{"compound": "Ta4N5", "system": "(100) thin film, approximately 14 Å thick, with O on the outermost N sites", "method": "HSEsol", "remark": "doubtful", "electron work function [eV]": 3.04}
{"compound": "(11-20)-oriented AuPd2Ba surface", "space_group": "#166", "system": "11.6 Å thick film", "method": "r2SCAN+SOC", "electron work function [eV]": 3.57}